{"formula": "bare Pt(111)", "case": "ordered monolayer of the phosphonic acid C11H25O4P (R-PO(OH)2 → RPO3H* + ½ H2, R = 11-hydroxyundecyl), 3.75 molecules per nm², 1 per cell", "xc": "rev-vdW-DF2", "remark": "this kind of calculation missed its lab check; such changes were mostly too negative", "ΔΦ [eV]": -1.34}
{"formula": "t-Hf₀.₅Zr₀.₅O₂ (100) slab in vacuum (P42/nmc, 8 cation layers)", "case": "orientation given in the axes of a 3.6 × 3.6 × 5.2 Å cell, Hf planes alternating with Zr planes, 3 HF per surface, in-plane cell area 37 Å²", "xc": "r²SCAN+rVV10", "remark": "not checked against measurements; the bare film is only metastable; it may have no barrier to the lower form; only metastable", "adsorption energy per HF relative to the bare film (negative if favorable) [eV]": -2.089}
{"formula": "interstitial B near the interface of HfO2/SiO2 on Si(001) (model 2)", "case": "0.0 Å into the amorphous SiO2 from interface 3, the second interface of SiO2 with HfO2, bonded to 2 O at charge +3, bonded to 2 Hf + 1 O at charge -1", "xc": "TASK", "remark": "one site in one model; one charge is only metastable; includes a wider rearrangement of the stack; not converged with the cell's size; its depth differs with its charge; the same calculation in HSE06 missed its lab check", "E(+3/+2) − EV, with EV of Si [eV]": -0.25}
{"formula": "amorphous indium zinc oxide with an atomic In:Zn ratio of 2:1", "case": "O atom (bonded to 4 In; to 3 In without the defect; 2.80 Å from the defect) at an O vacancy with one H 2.8 Å away (charge -1; as H on metal; the missing O was bonded to 3 In; the metals nearest to the vacant site are In at 1.4 Å, Zn at 2.0 Å, Zn at 2.4 Å, In at 2.5 Å and Zn at 3.2 Å)", "xc": "r2SCAN meta-GGA", "remark": "such values missed their lab check; a learned potential made the glass; the structure isn't a minimum in HSE06; it may ionize in a larger cell; metals trap two of the electrons, and in HSE06 such forms are almost never as stable as charge +1", "nuclear quadrupole coupling constant C_Q of ¹⁷O [MHz]": 3.16, "EFG asymmetry parameter η": 0.42}
{"formula": "Zr-doped Cu(110) (one substitutional dopant, site 3.7 Å below the surface)", "xc": "rev-vdW-DF2", "remark": "this method missed its lab check on pure metals", "substitutional energy of Zr at the Cu site (μ_Zr and μ_Cu from the pure solids) [eV]": 0.44}
{"formula": "reaction Ru(CH2CHCH2)2(cod)* → Ru(cyclo[CCH2CH2CHCHCH2CH2CH])(CH2CHCH2)2* + H* on Ru(0001) precovered with 10.1 H per nm²", "case": "1.59 nm² cell, cod: 1,5-cyclooctadiene", "xc": "optB88-vdW//rev-vdW-DF2", "remark": "the same calculation in rev-vdW-DF2 missed its lab check on clean surfaces' barriers; the search may have missed a lower arrangement of the layer", "Ea from the adsorbed reactant [eV]": 1.35, "ΔΔE_TS (covered − clean, each vs. gas phase) [eV]": 0.63}
{"formula": "amorphous InGaZnO4 of low density (5.24 g/cm³)", "case": "O atom (bonded to 1 Ga and 2 Zn; 2.98 Å from the defect) at an O vacancy (charge 0; the missing O was bonded to 2 Ga and 1 Zn; nearest metals Ga at 1.3 Å, Ga at 1.5 Å, Zn at 3.1 Å, Ga at 3.9 Å and In at 3.9 Å)", "xc": "r2SCAN meta-GGA", "remark": "not checked against measurements; a learned potential made the glass; with the core hole its sign may differ", "O 1s binding energy shift without final-state effects, relative to the O average in the defect-free film [eV]": -0.06, "O 1s binding energy shift without final-state effects, relative to the same atom in the absence of the defect [eV]": 0.09}
{"formula": "orthorhombic (Pca2_1) Hf₀.₅Zr₀.₅O₂(001) ferroelectric capacitor with O-terminated RuO₂(100) electrodes at zero bias", "case": "8 cation planes thick, ordered alloy, rutile RuO2 strained to fit the film, abrupt single-domain model, polarization counted from cubic fluorite, with 1 O removed for each outermost cation at its top interface, polarized toward the top interface, at the interface that the polarization points away from", "xc": "r²SCAN+rVV10", "remark": "not checked against measurements; an electrode reconstructed; the film reconstructed here", "N_contacts/A for Zr(film)–O(electrode) [per nm²]": 5.0, "minimum d(Zr–O) across the interface (film Zr, electrode O) [angstrom]": 2.15, "⟨d⟩ of Zr(film)–O(electrode) contacts [angstrom]": 2.32, "N_contacts/A for Zr(film)–Ru(electrode) [per nm²]": 7.6, "minimum d(Zr–Ru) across the interface (film Zr, electrode Ru) [angstrom]": 2.94, "⟨d⟩ of Zr(film)–Ru(electrode) contacts [angstrom]": 3.36}
{"formula": "non-crystalline HfAl₂O₅", "case": "reaction Hf-O + NH3 → Hf-NH2 + H-O of one molecule with one Hf-O bond, site selected for a low-lying product state, Hf–O distance 1.96 Å, first shell of 6 O for the attacked Hf and 2 Hf for the leaving O, Hf–O–Hf = 139°", "xc": "r²SCAN+rVV10", "remark": "not checked against measurements; a learned potential made the glass; other bonds change too; the search is unsure in glasses with a metal", "encounter complex energy relative to the infinitely separated molecule and glass [eV]": 0.84}
{"formula": "SiHCl₃ + CH₃CH₂OH → SiHCl₂OCH₂CH₃ + HCl (gas-phase protonolysis)", "xc": "PBE0-D3(BJ)//ωB97X-D3(BJ)", "remark": "the same calculation in ωB97M-V missed its lab check on activation energies; part of the path wasn't followed, so the barrier may be higher", "ΔH‡ (298 K, singlet path, vs. separated reactants) [kJ mol⁻¹]": 37.2}
{"formula": "hydroxylated (101) face of α-cristobalite SiO₂ with 4.9 OH nm⁻² present as single silanols", "case": "band of the antisymmetric Si-C stretch of CH3 bonded to Si (mixed with the rock of CH3 bonded to Si; skeletal bend at Si bonded to two C and two O; one mode per cell) at the reacting site after the step O-H* + SiMe3(OMe) → O-SiMe2(OMe)* + CH4, in-plane cell area of 1.6 nm²", "xc": "DFT (PBEsol)", "remark": "such values missed their lab check in r2SCAN+rVV10; the product may have lower forms", "harmonic vibrational frequency [1/cm]": 796}
{"formula": "monoclinic ZrO2", "sg": "P21/c", "case": "interstitial C, net spin 1 μB at charge +1 and 0 μB at charge 0", "xc": "r²SCAN + one-dimensional multiphonon theory with HSE06 coupling", "remark": "one charge is never the lowest (negative U); near or past the s-wave limit, so it only shows fast capture; such values missed their lab check badly, and real capture can be far faster", "direct multiphonon-emission cross section for conduction-band electron capture at 300 K, q = +1 [cm²]": 2.4e-14}
{"formula": "amorphous Ga₂O₃ (a-Ga₂O₃)", "case": "O atom (neighbours Ga at 1.75 Å (which has 4 O), Ga at 1.80 Å (4 O); 2.48 Å from the defect) at an O vacancy holding two H (charge 0; as two H on metals; the missing O was bonded to 3 Ga; nearest metals Ga at 1.9 Å, Ga at 2.2 Å, Ga at 2.6 Å, Ga at 2.7 Å and Ga at 2.9 Å)", "xc": "r2SCAN meta-GGA", "remark": "such values missed their lab check; a learned potential made the glass", "nuclear quadrupole coupling constant C_Q of ¹⁷O [MHz]": -6.61, "EFG asymmetry parameter η": 0.74}
{"formula": "elemental silver (Ag)", "sg": "#225", "case": "under [211] uniaxial tensile stress", "xc": "r2SCAN meta-GGA", "remark": "past the first instability in r2SCAN", "bond length d of the most stretched Ag–Ag pair at a tensile strain of 10% [angstrom]": 3.106, "bond length d of the most stretched Ag–Ag pair at a tensile strain of 12.5% [angstrom]": 3.160, "bond length d of the most stretched Ag–Ag pair at a tensile strain of 15% [angstrom]": 3.215, "bond length d of the most stretched Ag–Ag pair at a tensile strain of 17.5% [angstrom]": 3.271, "bond length d of the most stretched Ag–Ag pair at a tensile strain of 20% [angstrom]": 3.327}
{"formula": "an As vacancy near the interface of Al2O3 on Ga-terminated GaAs(001)", "case": "4.7 Å into the GaAs from interface 1, the upper cation-terminated (001) face of GaAs against Al2O3, at a site bonded to 4 Ga, Fermi level at the VBM of GaAs, against grey As", "xc": "HISS", "remark": "one site in one model; the defect moves or rebonds away from this site; not checked against measurements", "formation energy, charge state -2 [eV]": 6.51, "formation energy, charge state -3 [eV]": 7.24}
{"formula": "reaction Mo((CH3)3CN)2(N(CH3)2)2* → Mo((CH3)3CN)2(N(CH3)2)* + N(CH3)2* on Si-terminated tetragonal MoSi2(112) precovered with 1.8 (CH3)3CN per nm²", "case": "in-plane cell area 1.65 nm²", "xc": "optB88-vdW//rev-vdW-DF2", "remark": "the same calculation in rev-vdW-DF2 missed its lab check on clean surfaces' barriers; the barrier may be far too high, as the path may not begin at the reactant's lowest pose; the surface itself rearranges; the layer rearranges into a higher form than its reference, and a lower one may exist", "TS energy vs. gas-phase reactant [eV]": -0.86}
{"formula": "the gas-phase dissociative electron attachment e⁻ + Mn(SiH3)(CO)5 → Mn(SiH3)(CO)4⁻ + CO", "xc": "PBE0-D3(BJ)//ωB97X-D3(BJ)", "remark": "not checked against measurements", "0 K thermochemical limit for the reaction [eV]": -0.68}
{"formula": "an extra Ru atom in amorphous Ge2As3Se5", "case": "charge +1, Fermi level at mid-gap, mean over cells' lowest sites", "xc": "DD-PBE0 on r²SCAN geometries", "remark": "not checked against measurements; a learned potential made the glass; the guest binds to a flaw of the glass in some cells; the glass settled further in some cells", "solution energy relative to a free Ru atom [eV]": -5.69}
{"formula": "tetragonal STO", "sg": "#140", "case": "Mn atom occupying a Ti lattice site (Mn_Ti), charge -1, spin 2, about C1 symmetry, nucleus: O with 1 Ti at 1.83 Å, 1 Mn at 2.09 Å and 4 Sr at 2.65 to 2.82 Å, 2.09 Å from the atom with the most spin, mean of 2 alike", "xc": "DD-PBE0 on HSE06 geometries", "remark": "some of the distortion may be the host's own", "¹⁷O A_iso [MHz]": -16.5, "anisotropic part b of the ¹⁷O hyperfine interaction (A∥ = a_iso + 2b) [MHz]": -1.86, "nuclear quadrupole coupling constant of ¹⁷O [MHz]": -0.40, "atomic spin population (Voronoi partitioning) [electrons]": 0.063}
{"formula": "platinum dialuminide (PtAl₂)", "sg": "#225", "case": "fluorite structure, equibiaxial tensile strain in the (100) plane, relaxed along the plane normal", "xc": "r2SCAN meta-GGA", "average biaxial true stress at 0.8% equibiaxial strain [GPa]": 1.30, "average biaxial true stress at 2% equibiaxial strain [GPa]": 3.30, "average biaxial true stress at 4% equibiaxial strain [GPa]": 6.80, "average biaxial true stress at 6% equibiaxial strain [GPa]": 10.3, "average biaxial true stress at 8% equibiaxial strain [GPa]": 13.4, "average biaxial true stress at 10% equibiaxial strain [GPa]": 16.2}
{"formula": "aqueous-phase Si-N cleavage by HF + HCl in Si(NH₂)₂(OH)-N(SiH₃)₂ (SiN cluster model)", "case": "3 additional explicit water molecules, 1 M preassociated etchant, associative pathway", "xc": "ωB97M-V/SMD//B3LYP-D4", "remark": "this method missed its lab check", "reactant-complex free energy at 25 °C, referenced to the free reactants [kJ mol⁻¹]": -27.4, "Gibbs free energy difference ΔG at 25 °C of transition state 1 (Si-F formation accompanied by H transfer) with respect to the sum of the isolated reactants [kJ mol⁻¹]": -9.0, "ΔG(INT1, adduct) at 25 °C relative to separated reactants [kJ mol⁻¹]": -40.4, "G_rel of intermediate 2 (adduct, 25 °C, reference: reactants at infinite separation) [kJ mol⁻¹]": -99.6, "relative Gibbs energy of the third transition state (Si-O bond formation, 25 °C, separated reactants = 0) [kJ mol⁻¹]": -89.4, "G(INT3, adduct) − G(separated reactants) at 25 °C [kJ mol⁻¹]": -106.7}
{"formula": "fragmentation of adsorbed Al(C₂H₅)₃Cl into Al(C₂H₅)₂Cl and C₂H₅ adspecies on Al-terminated Ni₂Al₃(101̄1)", "xc": "RPBE//rev-vdW-DF2", "Ea from the adsorbed reactant [eV]": 0.34}
{"formula": "Al1 Cu3", "sg": "#59", "case": "C at a vacancy of Cu near Cu on Al's site, axes labelled so that a is shorter than b", "xc": "RPBE", "remark": "not checked against measurements", "formation energy relative to that of interstitial C next to a vacancy of Al [eV]": -0.29}
{"formula": "bare Co(0001)", "case": "reaction Cu(acac)2 → Cu(acac)* + acac* (dissociative adsorption), 0.84 nm² cell", "xc": "r²SCAN+rVV10", "remark": "this method missed its lab check on barriers; a barrierless path may exist; a higher saddle may lie on the way; crowded by its periodic images; the saddle covers only a later part of the step", "barrier height referenced to the adsorbed state [eV]": 0.15, "saddle-point energy relative to the separated reactants [eV]": -2.30, "max(Ej − Ei) over all states i and later states j of the reaction path [eV]": 0.15}